Computed values

When a sheet of W3Se4S2 is calculated with DFT-HSE06 (remark: doubtful: it includes the strain energy of another functional's geometry), the E_mix (reference: WS₂ and WSe₂ sheets of the same type) is -1.212 meV/atom.